K<sub>3</sub>Fe<sub>4</sub>Cl<sub>12</sub> (potassium iron chloride) [P1] (transition: Curie) was studied in r²SCAN+U+rVV10 fit to orders, where its mean-field Curie temperature by the fit to orders equals 342 K. Within r²SCAN, KMnMoF<sub>6</sub> (potassium manganese molybdenum fluoride) [Pmmm] is found to have a magnetisation μ0M in r2SCAN of 0.00 T. In experiments on KCuO (KAgO type, I-4m2), the density is 3.27 g/cm³ (directly measured density). Within r²SCAN, KCuO (potassium copper oxide) [Cmcm] is found to have a density of 3.09 g/cm³, an energy above competing phases of 19 meV/atom and a cohesive energy of 3.60 eV/atom. Zr5TiO2 [C2] was studied in r²SCAN, where its density equals 6.44 g/cm³, its energy above competing phases equals 40 meV/atom, its cohesive energy equals 6.34 eV/atom and its states at Fermi level equals 0.37 per eV per atom. PbHfO<sub>3</sub> (lead hafnate) [R3c] (gap: HSE06, wavelength: 589, thickness: 500) was studied in an independent-particle absorption spectrum (r²SCAN, shifted to HSE06's gap), where its calculated height of the onset of absorption above the band gap equals 0.00 eV, its spread of the onset of absorption between polarisations equals 0.00 eV, its absorption coefficient at 589 nm equals 0.00 per μm, its limiting solar efficiency of a film 500 nm thick equals 0.0 %, its refractive index at 589 nm equals 2.36 and its birefringence at 589 nm equals 0.022. Within r²SCAN+U, Y<sub>2</sub>AlCrO<sub>6</sub> (yttrium aluminum chromium oxide) [P2<sub>1</sub>/c] is found to have a density of 5.53 g/cm³ and an energy above competing phases of 3 meV/atom. Measurements on Fe(OH)2 (P-3m1) find a formation enthalpy of -136 kcal/mol (298.15 K, precipitated). Within r²SCAN, Fe(OH)<sub>2</sub> (ferrous hydroxide) [P-3m1] is found to have a formation energy of -1.11 eV per atom. NaCrPO<sub>4</sub> [P2<sub>1</sub>/m] was studied in r²SCAN+U+rVV10, where its volume equals 11.3 Å³ per atom.